Calculated properties

We ran DFT-PBEsol on MgNi2Pd9Te2 (space group P4/mmm) and found that its net moment is 0.00 μB/atom.

We ran r2SCAN+rVV10 on K3Ag3As2 (space group R-3m) and found that its net moment is 0.00 μB/atom.

When ZnAlPO (space group Pca21) is calculated with r2SCAN+rVV10, the calculated band gap is 1.19 eV.

We ran r2SCAN+rVV10 on NiBBi (space group Pc) and found that its net moment is 0.00 μB/atom.

When Ga3AlN4 (space group I-42m) is calculated with G0W0 with the Wannier-Mott model (from r2SCAN) (remark: with the binding by the Wannier-Mott model), the calculated optical gap by G0W0 and the Bethe-Salpeter equation is 3.94 eV and the energy of the lowest direct exciton by G0W0 and the Bethe-Salpeter equation is 3.94 eV. In experiments on Al0.25Ga0.75N (alloy, amorphous), the optical gap is 4.1 eV (film, from transmission cutoff near 300 nm, UV-visible transmission).

We ran DFT-r2SCAN on SrZrO3 (space group C2/c) and found that its density is 4.30 g/cm³, its energy above competing phases is 237 meV/atom and its cohesive energy is 6.56 eV/atom. In the lab, SrZrO3 (Pnma) shows a density of 5.48 g/cm³.

When LiRuO3 (space group R3c) is calculated with DFT-r2SCAN, the calculated band gap is 0.43 eV.

We ran r2SCAN+rVV10 on HfFe3Ag2As4 (space group P4/nmm) and found that its energy of formation is -0.21 eV/atom.

We ran r2SCAN+rVV10 on Tl2HgSnTe4 (space group I-42m) and found that its energy of formation is -0.29 eV/atom.

We ran r2SCAN+rVV10 on Ti2MnNiGeSi (space group Pmn21) and found that its largest atomic moment is 2.91 μB, its magnetisation is 0.00 T, its size of the spin polarisation at Fermi level is 0.00 % and its lead of parallel spins over the best other order is -41 meV per magnetic atom.

We ran DFT-r2SCAN on Mg6Bi3As (space group P-3m1) and found that its density is 5.38 g/cm³, its energy above competing phases is 40 meV/atom and its cohesive energy is 2.40 eV/atom.

When W2N3(130) surface (space group Cm) is calculated with DFT-r2SCAN, the surface energy is 2.57 J/m2.